Calculations on CdSiCS (space group P3m1, no. 156) (-1.5% uniaxial strain along [0001], other dimensions held) with PBEsol yield a mean distance to the nearest neighbour of 2.069 Å, a shortest distance from C to its first shell of neighbours of 1.974 Å and a longest distance from C to its first shell of neighbours of 2.173 Å. With HSE06@PBE, we obtain for Sn6SSe3Te2 (space group Pm, no. 6) (on the lattice of Pb6SSe3Te2) a calculated band gap of 0.43 eV.